{"formula": "CaBr2·6H2O", "sg": "P321", "xc": "r2SCAN+rVV10", "Vzz(Ca) [×10²¹ V/m²]": 0.132, "asymmetry parameter of the electric field gradient at Ca": 0.00, "magnitude of e²qQ/h at the Ca site [MHz]": 0.130, "Ca NQR frequency ν_NQR (highest line) [MHz]": 0.028, "Vzz(Br) [×10²¹ V/m²]": -6.99, "asymmetry parameter of the electric field gradient at Br": 0.00}
{"formula": "Cr4Si2O7Br2", "sg": "Pc", "xc": "r2SCAN+U", "theoretical smallest direct gap [eV]": 1.91}
{"formula": "Fe-Ir compound Fe3Ir4", "sg": "I4/mmm", "xc": "r²SCAN", "magnetic moment [μB per atom]": 0.40}
{"formula": "cesium protactinium plutonium selenide (Cs3PaPu3Se8)", "sg": "R-3m", "xc": "r2SCAN+rVV10", "n(Pu 5f) per atom summed over filled states": 5.3, "plutonium 5f band centre (filled states only, valence band top at zero) [eV]": -1.15, "n(Se 4p) per atom summed over filled states": 4.6, "selenium 4p band centre (filled states only, valence band top at zero) [eV]": -2.95}
{"formula": "lanthanum copper germanide (La2CuGe3)", "sg": "Pmm2", "xc": "r²SCAN", "n(Ge 4s) per atom summed over filled states": 1.3, "band center ε_4s − EF of occupied Ge states [eV]": -8.99, "n(Ge 4p) per atom summed over filled states": 2.9, "band center ε_4p − EF of occupied Ge states [eV]": -3.02}
{"formula": "V6CrGe", "sg": "Pm-3", "xc": "r²SCAN", "C11 [GPa]": 331, "C12 [GPa]": 103, "C44 [GPa]": 93.1}
{"formula": "Hf", "sg": "P63/mmc", "xc": "r²SCAN", "interband ε2 at 3 eV": 13, "interband ε2 at 5 eV": 8.0}
{"formula": "strontium rhodium antimonide (Sr2Rh3Sb)", "sg": "P63/mmc", "xc": "r²SCAN", "real permittivity ε′ at 633 nm": -2.4, "Im(ε) at 633 nm": 16}